{"compound": "CuPt-ordered Ga0.5Al0.5As", "system": "under an applied pressure of 1 GPa", "method": "HSE06@PBE", "computed bandgap [eV]": 1.48}
{"compound": "ordered GaP0.4As0.6", "space_group": "I-4m2", "system": "+0.5% [100] uniaxial strain", "method": "GFN1-xTB (tight binding)", "energy difference ΔE with respect to the unstrained lattice [meV per atom]": 0.154, "uniaxial normal stress (compression negative) [GPa]": 0.433}
{"compound": "L10 NiFe", "space_group": "P4/mmm", "system": "+3% biaxial (100) strain at constant perpendicular cell length", "method": "SevenNet-l3i5 (machine-learned potential)", "energy difference ΔE with respect to the unstrained lattice [meV per atom]": 31.25, "mean in-plane stress (negative in compression) [GPa]": 13.86}
{"compound": "TaNb2N3", "space_group": "P-3m1", "method": "r2SCAN", "DOS within ~0.2 eV of EF [states/eV per atom]": 0.436}
{"compound": "ordered Cd0.5Zn0.5O", "space_group": "P-4m2", "system": "sheared by +4.5% between the [110] and [001] axes", "method": "LDA", "lowest zone-center optical phonon frequency (negative if imaginary) [cm⁻¹]": 96.88}
{"compound": "B1 SiC", "method": "PBE", "remark": "doubtful: it includes the strain energy of another functional's geometry", "E − E(R3m) [meV per atom]": 713.5}
{"compound": "Cs2CaH2Cl2", "space_group": "P4/mmm", "method": "PBE+D3(BJ)", "lowest zone-center optical phonon frequency (negative if imaginary) [cm⁻¹]": 35.37, "orientationally averaged electronic relative permittivity εr,∞": 2.681, "static refractive index n(0) averaged over directions": 1.637, "optical birefringence (extraordinary minus ordinary)": -0.101}
{"compound": "scheelite-type NaO4I", "space_group": "I41/a", "method": "PBE0@PBE", "computed direct gap Eg,dir [eV]": 4.702}
{"compound": "KOsCa2O6", "space_group": "Fm-3m", "method": "PBE", "computed bandgap [eV]": 0.00}
{"compound": "TiRuTe", "space_group": "F-43m", "system": "keeping the TiFeTe lattice", "method": "PBEsol", "average distance from each atom to its closest neighbor [Å]": 2.515, "avg. NN distance at the Ru site (8 neighbors) [Å]": 2.515}
{"compound": "ordered Sc0.75In0.25N", "space_group": "C2/m", "system": "under an applied pressure of 3 GPa", "method": "PBE", "static dielectric constant ε0": 46.3}
{"compound": "SrPbTi2O6", "space_group": "Imm2", "system": "-1.5% uniaxial strain along [001]", "method": "r2SCAN", "average electron effective mass [m_e]": 0.74}
{"compound": "SnSe", "space_group": "P6_3/mmc", "method": "PBE", "remark": "doubtful", "DOS within ~0.2 eV of EF [states/eV per atom]": 0.158}
{"compound": "Mg3NiO4", "space_group": "Pm-3m", "method": "CHGNet 0.3.0 (machine-learned potential)", "remark": "not the ground state", "cell volume per atom [A^3/atom]": 9.5}
{"compound": "Fe3Pt2Ni5", "space_group": "C2/m", "system": "(001) in-plane biaxial strain of +1.5%", "method": "PBE", "DOS within ~0.2 eV of EF [states/eV per atom]": 1.164, "spin polarization near the Fermi level [%]": -68.58, "max. atomic spin moment ms [μ_B]": 2.846, "energy difference ΔE with respect to the unstrained lattice [meV per atom]": 3.921, "mean in-plane stress (negative in compression) [GPa]": 3.221}
{"compound": "Zr2Ti2NbN5", "space_group": "Immm", "method": "LAK", "cell volume per atom [A^3/atom]": 11.1}